Simulation summary

- LiNbO3-type ZnGeO3 (R3c, rhombohedral): PBEsol formation energy -1.60 eV per atom
- ordered W0.75Mo0.25Se1.25Te0.75 (P3m1, trigonal): r2SCAN+rVV10 (remark: doubtful: it includes the strain energy of another functional's geometry) formation energy -0.41 eV per atom
- Ca4 Cl5 F3 (P-43m, cubic): PET-MAD-S 1.6 (machine-learned potential) formation energy -3.11 eV per atom
- rock-salt RbCl: LAK formation energy -2.30 eV per atom; vs experiment: formation enthalpy -430.5 kJ/mol (298 K)
- C6 Hf5 Nb1 (C2/m, monoclinic): r2SCAN formation energy -1.12 eV per atom
- Fe2 Li14 O9 (P1, triclinic): PBE+U formation energy -1.97 eV per atom
- B4 Nb1 Y1 (Pmmm, orthorhombic): PBEsol formation energy -0.76 eV per atom
- S6 Sr2 W1 Zn1 (Fm-3m, cubic): PBE formation energy -0.91 eV per atom
- InGa5S6 (Cm): r2SCAN+D3(BJ) formation energy -0.80 eV per atom
- Cr1 Mn1 O4 (Cmmm, orthorhombic): LAK (remark: doubtful: it includes the strain energy of another functional's geometry) formation energy -2.16 eV per atom
- MoAs (I41md): rev-vdW-DF2 formation energy -0.09 eV per atom
- ordered In0.75Ga0.25P0.5As0.5 (P3m1, trigonal): MACE-MPA-0 (machine-learned potential) formation energy -0.26 eV per atom
- Ba1 Ca1 O8 Pt3 (R3m, rhombohedral): PBEsol (remark: doubtful: it includes the strain energy of another functional's geometry) formation energy -1.34 eV per atom
- Ir2 Pd1 Pt1 Si4 (Pm, monoclinic): r2SCAN (remark: doubtful: it includes the strain energy of another functional's geometry) formation energy -0.72 eV per atom
- C1 N4 Nb3 Ta2 (P3m1, trigonal): MACE-MPA-0 (machine-learned potential) formation energy -0.89 eV per atom
- Ag1 Li1 S6 Ta2 (Cmmm, orthorhombic): LAK (remark: doubtful: it includes the strain energy of another functional's geometry) formation energy -0.84 eV per atom
- As1 Ga1 In2 P2 (Imm2, orthorhombic): PET-OMAD-S (machine-learned potential) formation energy -0.24 eV per atom
- Al1 As1 P2 Sb2 (P3m1, trigonal): MACE-MPA-0+D3(BJ) (machine-learned potential) (remark: doubtful: it relaxed to a cell whose proportions differ from the given one's by over 8%) formation energy 0.07 eV per atom
- C5 Ge1 Si4 Sn2 (P3m1, trigonal): PBEsol (remark: doubtful: it includes the strain energy of another functional's geometry) formation energy 0.18 eV per atom
- H2 Pb1 Sn1 V2 (Pmm2, orthorhombic): PBE (remark: doubtful) formation energy 0.15 eV per atom
- Pt1 Te4 W1 (Cm, monoclinic): LDA (remark: doubtful: it includes the strain energy of another functional's geometry) formation energy -0.05 eV per atom
- I1 P1 Pd2 Sb2 (P21, monoclinic): PET-OMat-S (machine-learned potential) formation energy -0.22 eV per atom
- Cs1 I5 Pb1 Sn1 (Fmmm, orthorhombic): PBE formation energy -0.95 eV per atom
- N1 Ta1 Zr1 (P4/nmm, tetragonal): PBE formation energy -0.73 eV per atom
- Ba3 O9 Sn1 Ti2 (Cmm2, orthorhombic): PBEsol formation energy -2.89 eV per atom
- Ba1 S3 Ti1 (Amm2, orthorhombic): PBEsol formation energy -1.69 eV per atom
- Ni4 Si4 Ta5 (I4/m, tetragonal): PBE formation energy -0.63 eV per atom
- ordered Sn0.5GeSi1.5N4 (Pm, monoclinic): PBEsol (remark: doubtful: it includes the strain energy of another functional's geometry) formation energy -0.47 eV per atom
- ordered In0.5Al0.5P0.5Sb0.5 (R3m, rhombohedral): PET-MAD-S 1.6 (machine-learned potential) formation energy -0.27 eV per atom
- RbGeI3 (Pm-3m): PBE+SOC formation energy -0.88 eV per atom
- YTaS4 (P-4m2): PBEsol formation energy -1.16 eV per atom
- B1 Ga2 N4 Sc1 (Cm, monoclinic): PBEsol formation energy -0.70 eV per atom